Calculated properties

Formula & Symmetry & Method & Drude plasma energy ħΩ_p [eV] & Root-mean-square Fermi velocity [×10⁵ m/s] & λ × ρ_0 [×10⁻¹⁶ Ω m²] & Minimum plasma frequency [eV] & Largest principal plasma frequency [eV] & Resistivity scaling figure of merit ρλ for the best axis [×10⁻¹⁶ Ω m²] \\
\hline
TiAlSi & No. 63 & DFT (r2SCAN) & 4.42 & 5.57 & 15.2 & 3.26 & 5.41 & 10.2 \\
Ba2Au6InSi & No. 166 & DFT (r2SCAN) & 3.88 & 6.59 & 23.0 & 3.22 & 4.18 & 20.5 \\
Ba2Zn4GaAl3 & No. 115 & DFT (r2SCAN) & 5.19 & 7.36 & 13.9 & 4.44 & 5.53 & 12.1 \\
NbIrP & No. 189 & DFT (r2SCAN) & 2.15 & 2.06 & 25.3 & 2.04 & 2.35 & 17.0 \\
NiSn & No. 194 & DFT (r2SCAN) & 7.00 & 8.21 & 8.66 & 5.12 & 7.77 & 7.08 \\
HfTi2Al3 & No. 65 & DFT (r2SCAN) & 3.92 & 4.12 & 14.0 & 3.16 & 4.35 & 11.0 \\
Mg2Zr3PdPt2Al & No. 38 & DFT (r2SCAN) & 3.43 & 3.94 & 17.3 & 2.39 & 4.87 & 9.28 \\
InSn2Bi & No. 160 & r2SCAN+rVV10 & 7.10 & 11.3 & 11.9 & 5.75 & 9.23 & 7.48 \\
Ca4MgZnGa2 & No. 166 & DFT (r2SCAN) & 4.11 & 6.24 & 18.7 & 4.09 & 4.15 & 18.1 \\
Y2CoGa3 & No. 8 & DFT (r2SCAN) & 2.02 & 2.66 & 34.6 & 1.72 & 2.22 & 28.2 \\
Pd4PtIn5 & No. 123 & DFT (r2SCAN) & 7.23 & 10.7 & 10.2 & 6.91 & 7.38 & 9.73 \\
Ba2ZnSi & No. 38 & DFT (r2SCAN) & 0.88 & 2.12 & 151 & 0.58 & 1.10 & 101 \\
MgCoGa5 & No. 123 & DFT (r2SCAN) & 5.59 & 6.86 & 12.1 & 5.50 & 5.76 & 10.5 \\
CaY2Au4Al & No. 166 & DFT (r2SCAN) & 3.68 & 4.86 & 19.8 & 3.63 & 3.79 & 18.6 \\
Ca2PdGa12 & No. 123 & DFT (r2SCAN) & 5.11 & 8.86 & 18.0 & 2.24 & 6.05 & 13.0 \\
Zr5Co2Au2 & No. 64 & DFT (r2SCAN) & 2.05 & 1.86 & 24.2 & 1.66 & 2.41 & 18.7 \\
ErOsB2 & No. 62 & DFT (r2SCAN) & 1.85 & 2.15 & 33.1 & 1.70 & 1.96 & 31.2 \\
HfAu4Zn2 & No. 166 & DFT (r2SCAN) & 5.23 & 6.94 & 13.2 & 4.10 & 5.71 & 11.1 \\
La2Ir4CuSn3 & No. 115 & DFT (r2SCAN) & 3.25 & 4.02 & 20.2 & 2.30 & 3.63 & 16.7 \\
HfNb2Au & P4mm & DFT (r2SCAN) & 4.59 & 4.30 & 10.6 & 4.29 & 4.73 & 10.0 \\
MgHfP2 & No. 166 & DFT (r2SCAN) & 2.28 & 5.23 & 50.9 & 2.03 & 2.40 & 46.9 \\
MgZr3Rh2 & P4mm & DFT (r2SCAN) & 2.77 & 3.25 & 22.1 & 2.06 & 3.06 & 18.5 \\
La2RhPd & Amm2 & DFT (r2SCAN) & 4.41 & 5.66 & 14.7 & 3.96 & 4.78 & 12.7 \\
ScAg2Zn10 & No. 69 & DFT (r2SCAN) & 5.73 & 7.22 & 11.7 & 5.49 & 6.11 & 11.3 \\
Cu3Ag & No. 194 & DFT (r2SCAN) & 8.39 & 10.6 & 7.84 & 8.12 & 8.89 & 7.33 \\
CrAsTe4 & No. 10 & r2SCAN+rVV10 & 2.49 & 4.29 & 36.9 & 1.79 & 3.07 & 25.5 \\
Ti4InC2Bi & No. 187 & DFT (r2SCAN) & 3.88 & 4.88 & 17.1 & 1.39 & 4.65 & 12.1 \\
YbCuSb & No. 194 & DFT (r2SCAN) & 2.02 & 4.07 & 54.5 & 1.03 & 2.37 & 41.9 \\
Au5GaBi & No. 123 & DFT (r2SCAN) & 6.08 & 8.84 & 12.3 & 5.54 & 6.34 & 11.5 \\
Ca2Pt2Zn15 & No. 166 & DFT (r2SCAN) & 4.09 & 6.38 & 20.2 & 3.73 & 4.73 & 15.9 \\
HfAl2Ge & No. 139 & DFT (r2SCAN) & 5.05 & 6.74 & 13.7 & 4.74 & 5.63 & 11.6 \\
In4CrCl7 & C2/m & r2SCAN+U+rVV10 & 1.46 & 2.85 & 81.1 & 0.32 & 2.46 & 29.6 \\